DFT results

Task: estimate the rSCAN result for a Sn atom occupying a Ga lattice site (SnGa) in LiAgGa₂S₄ (space group I4̄2m) (1 in 8) (remark: doubtful).
Answer: total spin magnetic moment of the cell 0.099 Bohr magnetons and maximum site-projected spin moment 0.022 Bohr magnetons

Q: What does TM give for B substituting for Ge in clinopyroxene MgGeO3 (space group C2/c) (1 in 8)?
A: The total spin magnetic moment of the cell is 1 Bohr magnetons and the maximum site-projected spin moment is 0.630 Bohr magnetons.

Q: What does HSE06+D3(BJ) give for a Ru atom occupying a Ga lattice site (RuGa) in beta-GaSe (1 in 16) (remark: doubtful: the k-mesh, or the interpolation on it, may be too coarse)?
A: The total spin magnetic moment of the cell is 0.500 Bohr magnetons and the maximum site-projected spin moment is 0.464 Bohr magnetons.

Q: What does HSE06 give for a Mn atom occupying a Pt lattice site (MnPt) in L12 TiPt₃ (1 in 24) (remark: doubtful)?
A: The total spin magnetic moment of the cell is 2.336 Bohr magnetons.

Task: estimate the rev-vdW-DF2 result for Ge substituting for N (next to 1 C) in CuC2N3 (space group Cmcm) (1 in 24).
Answer: total spin magnetic moment of the cell 1.001 Bohr magnetons and maximum site-projected spin moment 0.165 Bohr magnetons

Q: What does MS-PBEl give for a Se atom occupying a Si lattice site (SeSi) in cubic Mg₂Si (1 in 16) (remark: doubtful: the moment doesn't fit the electron count, so bands are partly filled on this k-mesh)?
A: The total spin magnetic moment of the cell is 0.993 Bohr magnetons and the maximum site-projected spin moment is 0.009 Bohr magnetons.

Q: What does AK13 give for Au substituting for Zn (site 4 of 4) in Cd4Zn4Se7Te (space group Pm) (1 in 8)?
A: The total spin magnetic moment of the cell is 0.999 Bohr magnetons and the maximum site-projected spin moment is 0.231 Bohr magnetons.

Q: What does GGA-PBEsol give for a Sb atom occupying a S lattice site (SbS) (site 1 of 2) in ordered AgAlS₁.₅Se₀.₅ (space group C2) (1 in 12) (remark: doubtful)?
A: The total spin magnetic moment of the cell is 0.106 Bohr magnetons and the maximum site-projected spin moment is 0.026 Bohr magnetons.

Task: estimate the r2SCAN+rVV10 result for a neutral vacant Zn site (VZn) (site 1 of 7) in ordered Mg₀.₁₂₅Zn₀.₈₇₅O (space group Cm) (32-atom cell).
Answer: total spin magnetic moment of the cell 1.913 Bohr magnetons and maximum site-projected spin moment 0.412 Bohr magnetons

Q: What does MS-B86bl give for a Mo atom occupying a Si lattice site (MoSi) (site 2 of 2) in kyanite (Al₂SiO₅) (space group P1̄) (1 in 4)?
A: The total spin magnetic moment of the cell is 2.001 Bohr magnetons and the maximum site-projected spin moment is 1.588 Bohr magnetons.

Task: estimate the DD-PBE0 result for a Fe atom occupying a Se lattice site (FeSe) (site 1 of 2) in γ-InSe (space group R3m) (1 in 14).
Answer: total spin magnetic moment of the cell 2 Bohr magnetons and maximum site-projected spin moment 3.015 Bohr magnetons

Q: What does AM05 give for a neutral vacant Ga site (VGa) in ordered FeGa₀.₅Al₀.₅ (space group Fm3̄m) (32-atom cell) (remark: doubtful)?
A: The total spin magnetic moment of the cell is 12.68 Bohr magnetons.

Task: estimate the PBEsol+SOC result for Br substituting for Fe (site 1 of 2) in FeSi2 (space group Cmce) (6.25% Br) (remark: doubtful: the moment doesn't fit the electron count, so bands are partly filled on this k-mesh).
Answer: total spin magnetic moment of the cell 0.855 Bohr magnetons, maximum site-projected spin moment 0.264 Bohr magnetons and maximum magnitude of the site-projected orbital moment 0.005 Bohr magnetons

Task: estimate the r²SCAN result for a neutral vacant Al site (VAl) (site 2 of 4) in Ga₂Al₄AsSb₅ (space group P3m1) (36-atom cell) (remark: doubtful).
Answer: total spin magnetic moment of the cell 0.999 Bohr magnetons

Task: estimate the TASK result for a Ge atom occupying a N lattice site (GeN) (site 1 of 2) in AgC₄N₃ (space group Ima2) (1 in 12).
Answer: total spin magnetic moment of the cell 1 Bohr magnetons and maximum site-projected spin moment 0.237 Bohr magnetons

Task: estimate the GGA-PBEsol result for a neutral vacant Sr site (VSr) in Sr₂FeAlO₆ (space group P4/mmm) (40-atom cell) (remark: doubtful).
Answer: total spin magnetic moment of the cell 14.82 Bohr magnetons